DFT results

Task: estimate the PBE0-D3(BJ)//ωB97X-D3(BJ) result for the gas-phase dissociative ionization e⁻ + Si(OH)(OEt) → Si(OEt) + OH⁺ + 2 e⁻ (remark: not checked against measurements).
Answer: thermochemical reaction threshold ΔE(0 K) 18.08 eV

Q: What does r2SCAN ΔSCF give for an O atom (neighbours Zn at 1.89 Å (which has 4 O), Zn at 1.94 Å (3 O), In at 2.05 Å (4 O), Zn at 2.33 Å (5 O); 3.89 Å from the defect) at an O vacancy holding one H (charge -1; as H on metal; the missing O was bonded to 1 In and 3 Zn; nearest metals In at 1.4 Å, Zn at 2.2 Å, Zn at 2.4 Å, Zn at 3.0 Å and In at 3.2 Å) in InGaZnO4 (amorphous) (remark: not checked against measurements; a learned potential made the glass; metals trap two of the electrons, and in HSE06 such forms are almost never as stable as charge +1; includes a lasting rearrangement of the glass; without the cell's charged background, about 0.2 eV higher per unit of positive charge)?
A: The O 1s chemical shift in binding energy, referenced to the average of all O sites in the defect-free film is -0.79 eV.

Task: estimate the RPBE//rev-vdW-DF2 result for CHCCHCHCCH adsorbed on the Mo (111) facet (remark: the same calculation in rev-vdW-DF2 missed its lab check).
Answer: adsorption energy ΔE_ads (exothermic negative) -5.30 eV and formation energy with CH4(g) and H2(g) as reference states 6.48 eV

Task: estimate the ωB97M-V//r2SCAN+rVV10 result for Zr(NMe2)4 adsorbed on fluorinated monoclinic HfO2(001), with 7.6 bridging F per nm² (not dissociated, surface concentration 0.95E14 cm-2) (remark: not checked against measurements; one of several forms of this termination; the surface is metastable, as it has a lower form).
Answer: adsorbate binding energy Eb (more negative = stronger binding) -3.91 eV

Task: estimate the harmonic transition-state theory on RPBE//rev-vdW-DF2 result for the reaction N2* → 2 N* on Ru(0001) precovered with 9.8 NH per nm² (1.02 nm² cell) (remark: the layer rearranges into a higher form than its reference, and a lower one may exist; the barrier may be too high, as the path starts above the reactants' lowest state; the reactant is unbound in this method, so this means little).
Answer: lg(k_fwd/s⁻¹) at 200 °C -17.4, lg(k_fwd/s⁻¹) at 300 °C -12.3 and lg(k_fwd/s⁻¹) at 400 °C -8.7

Q: What does LAK on r2SCAN geometries give for an O atom (bonded to 1 Ga and 3 Zn at 1.86 to 2.08 Å) in amorphous multicomponent oxide with In, Ga and Zn cations in a mole ratio of 2:1:3 (pristine, quenched model 2) (remark: such values missed their lab check; a learned potential made the glass)?
A: The ¹⁷O quadrupolar coupling constant C_Q is 2.27 MHz.

Task: estimate the r2SCAN+rVV10 result for SiCl4 adsorbed on the clean Nb(110) surface (coverage 0.81 per nm², reacted: split into SiCl (on Nb) and 3 × Cl (on Nb), 3 Si-Cl bonds opened) (remark: this method missed its lab check; other products may be lower).
Answer: ΔE_ads, reactive, from the gas phase (exothermic < 0) -7.18 eV

Q: What does RPBE at r2SCAN's lattice give for the vacancy-hydrogen pair (Va_Si–H_i) in alpha-quartz SiO2 (space group P3_221) (charge -1, C1 symmetry, local vibrational mode: the highest of 3, mainly a stretch of O-H) (remark: may depend on the cell's size and k-points; rough, as the stretch pulls hard on its neighbours)?
A: The harmonic frequency ω is 2003 cm^-1.

Q: What does transition-state theory on RPBE//r2SCAN+rVV10 give for the etch step (*Si)SiF3 + HF(g) → *SiH + SiF4(g) (HF breaking the last Si-Si back bond; once the site has reacted with 2 HF) on Si(111) whose top-layer Si atoms each carry one H (in-plane supercell area: 1.15 nm2) (remark: r2SCAN+rVV10 missed its lab check on barriers)?
A: The common logarithm of the reaction frequency per free site in s⁻¹ at 25 °C, gas supplied at 1 Torr is -26.1, the common logarithm of the reaction frequency per free site in s⁻¹ at 250 °C, gas supplied at 1 Torr is -13.8 and the common logarithm of the reaction frequency per free site in s⁻¹ at 600 °C, gas supplied at 1 Torr is -7.2.

Task: estimate the HSE06 ΔSCF on r2SCAN+rVV10 geometries result for a C atom (in C7H9Ru; bonded to 3 C and Ru) of the adsorbed product of the step O-H* + Ru(EtCp)2 → O-Ru(EtCp)* + EtCpH on α-Al2O3 (0001) (hydroxylated, bridging OH: 15.3 nm⁻²) (0.73 nm⁻² coverage) (remark: not checked against measurements; the product may have lower forms).
Answer: core-level C 1s binding-energy shift (relative to C bonded to 3 C and Ru in gaseous Ru(EtCp)2) -1.03 eV

Task: estimate the r2SCAN-D4//ωB97X-D3(BJ) result for the gas-phase ion-pair formation e⁻ + MoCl3(NMe2) → MoCl3⁻ + NMe2⁺ + e⁻ (remark: not checked against measurements; a ground state's spin is unsure; the ion is taken intact, though it has a lower isomer).
Answer: thermochemical reaction threshold ΔE(0 K) 9.16 eV

Task: estimate the dielectric-dependent range-separated hybrid r2SCAN result for substitutional defect Zr_Mo in an unsupported 2H-MoSe2 sheet one monolayer thick (remark: such values missed their lab check).
Answer: (+/0) level relative to the valence band maximum 0.24 eV, (+/0) level's depth below the conduction band minimum 2.20 eV, (+1/0) charge transition level relative to the vacuum level -5.75 eV, (0/-) level relative to the valence band maximum 1.00 eV, (0/-) level's depth below the conduction band minimum 1.44 eV and (0/-1) charge transition level relative to the vacuum level -4.99 eV

Q: What does r2SCAN+rVV10 give for a free-standing (100) film of 5 cation layers cut from monoclinic (P21/c) ZrO2 (bare) (remark: this method missed its lab check)?
A: The Δd_1,2/d_bulk (cation layers counted from the higher-vacuum-level face) is -2.2 %, the Δd_2,3/d_bulk (cation layers counted from the higher-vacuum-level face) is 0.2 %, the Δd_3,4/d_bulk (cation layers counted from the higher-vacuum-level face) is -1.7 % and the Δd_4,5/d_bulk (cation layers counted from the higher-vacuum-level face) is -1.7 %.

Q: What does LAK on r2SCAN geometries give for an O atom (neighbours Ga at 1.90 Å (which has 5 O), Zn at 1.91 Å (5 O), In at 2.08 Å (5 O); 2.57 Å from the defect) at an O vacancy (charge +2; the missing O was bonded to 3 In and 1 Zn; nearest metals In at 2.4 Å, In at 2.5 Å, In at 2.6 Å, Zn at 2.8 Å and In at 3.5 Å) in amorphous multicomponent oxide with In, Ga and Zn cations in a mole ratio of 3:1:2 (remark: such values missed their lab check; a learned potential made the glass)?
A: The ¹⁷O quadrupolar coupling constant C_Q is 4.49 MHz and the ηQ is 0.78.

Q: What does HSE06 hybrid DFT give for interstitial H near Si3N4-covered polar faces of Al0.25Ga0.75N (1.2 Å into the Al0.25Ga0.75N from interface 1, the metal face, (0001), of Al0.25Ga0.75N against Si3N4, bonded to 1 N at charge +1, bonded to 2 Al + 1 Ga at charge -1) (remark: one site in one model)?
A: The spin-only total magnetic moment of the supercell, charge state +1 is 0.00 Bohr magnetons, the H–N bond length, the shortest bond of the H atom, in charge state +1 is 1.01 angstrom and the intrinsic atomic orbital charge, H atom, q = +1 is 0.26 e.

Task: estimate the r2SCAN meta-GGA result for Ir(Cu) Σ11 (113)/[1-10] symmetric tilt grain boundary, fcc Ir host with Cu at the boundary (one solute per 0.86 nm² of boundary area) (remark: not checked against measurements).
Answer: free-surface segregation energy, ΔE_seg^FS, relative to substitutional solute in bulk Ir, with the solute where cleavage leaves it (negative = segregation favored) -0.75 eV

Q: What does transition-state theory with Eckart tunneling on CCSD(T)//ωB97X-D3(BJ) give for MoO2I2 + NH3 → MoO(NH2)(OH)I2 (addition, gas phase) (remark: not checked against measurements; may be far slower at low pressure; its basis overbinds saddles with such heavy atoms, so the barrier is probably too low)?
A: The log10(k∞/cm³ molecule⁻¹ s⁻¹) at 100 °C is -28.3, the log10(k∞/cm³ molecule⁻¹ s⁻¹) at 200 °C is -25.3, the log10(k∞/cm³ molecule⁻¹ s⁻¹) at 300 °C is -23.2 and the log10(k∞/cm³ molecule⁻¹ s⁻¹) at 400 °C is -21.7.

Q: What does r2SCAN+rVV10 give for H2S adsorbed on the clean Pd(111) surface (not dissociated, surface concentration 0.95E14 cm-2)?
A: The energy cost of deforming the surface to its adsorbed geometry is 0.02 eV, the adsorbate deformation energy is 0.00 eV, the adsorbate-slab interaction energy, excluding deformation energies is -1.11 eV, the non-local van der Waals contribution to the adsorption energy is -0.23 eV, the change in zero-point vibrational energy on adsorption is 0.06 eV and the highest harmonic ν̃ of the adsorbate is 2579 cm^-1.

Q: What does scalar-relativistic LDA give for an isolated pair of neutral Na and Hg atoms (lowest electronic state found, head-on collision, by centre-of-mass energy) (remark: not checked against measurements)?
A: The classical turning point at 1000 eV is 0.547 angstrom and the classical turning point at 3000 eV is 0.3759 angstrom.

Task: estimate the r2SCAN+rVV10 result for H2O on the clean TiO2-terminated tetragonal SrTiO3(001) surface (not dissociated, surface concentration 0.83E14 cm-2) (remark: the real surface's reconstruction is left out).
Answer: energy cost of deforming the surface to its adsorbed geometry 0.13 eV, adsorbate deformation energy 0.01 eV, adsorbate-slab interaction energy, excluding deformation energies -1.15 eV, non-local van der Waals contribution to the adsorption energy -0.11 eV, change in zero-point vibrational energy on adsorption 0.10 eV and highest harmonic ν̃ of the adsorbate 3712 cm^-1

Task: estimate the HSE06 hybrid DFT result for an O vacancy in amorphous Ga-Zn oxide (Ga:Zn = 1:2) (mean over 4 sites with 2 Ga + 1 Zn around the O site, Fermi level at the conduction band minimum, against ½O2) (remark: a learned potential made the glass; not checked against measurements).
Answer: formation energy at charge 0 3.83 eV

Q: What does HSE06-D3(BJ)//r2SCAN+rVV10 with a ωB97M-V cluster correction give for the etch step (*Ge)3GeH + HCl(g) → (*Ge)3GeCl + H2(g) (HCl replacing H) on slab of Ge(111) whose top-layer atoms are each capped with one H (lateral cell size: 1.25 nm²) (remark: r2SCAN+rVV10 missed its lab check on barriers)?
A: The energy barrier from the adsorbed reactants to the transition state is 1.37 eV, the transition-state energy relative to the separated reactants is 1.24 eV, the reverse barrier from the adsorbed products is 1.98 eV and the effective activation energy Ea,eff (largest rise from any state to any subsequent state, desorption included) is 1.37 eV.

Q: What does detailed balance with unit sticking on optB88-vdW//rev-vdW-DF2 give for N(CH3)3 adsorbed on the W (110) facet (remark: the same calculation in rev-vdW-DF2 missed its lab check on binding energies)?
A: The log10 k_des(200 °C) in s⁻¹ is 4.1, the log10 k_des(300 °C) in s⁻¹ is 6.3 and the log10 k_des(400 °C) in s⁻¹ is 7.8.

Q: What does r2SCAN meta-GGA give for vacancy-compensated Pb-doped Pca2₁ Hf0.5Zr0.5O2, Pb on 3.12% of cation sites and vacancies on 1.56% of O sites (stress-free boundary conditions, one quasirandom Zr16Hf15PbO63 simulation cell, whole-cell polarization switching that swaps polar and spacer layers) (remark: the same calculation in r2SCAN+rVV10 missed its lab check; another path to the same state is lower; real films switch at far lower fields)?
A: The intrinsic coercive field from the maximum slope of the switching path, forward is 12.2 MV/cm and the intrinsic coercive field from the maximum slope of the switching path, backward is 10.8 MV/cm.